Simulation summary

According to r²SCAN, the (100) surface of RhAg2Zn5 (I4/mmm) (3.9 Å film) has a surface energy γ of 1.15 J/m2. At the TM level, a (110) slab of MnRuCoSi (F-43m) (8.1 Å thick layer) (remark: doubtful: it includes the strain energy of another functional's geometry) shows a surface energy γ of 2.72 J/m2.